We ran r²SCAN on r²SCAN+rVV10 geometries on a surface Ir atom (bonded to 2 H and 9 Ir; 1.1 Å below the adsorbate-free surface's top heavy atom) beside reacted H2 (split into 2 × H (on Ir)) on 0.25 ML O(fcc)/Ir(111)-(2×2) (areal coverage of 0.98 per square nanometer) (remark: other products may be lower) and found that its Bader charge of Ir (ground state) is -0.01 e and its Bader charge of Ir (with the core hole, counting its charge) is -0.19 e.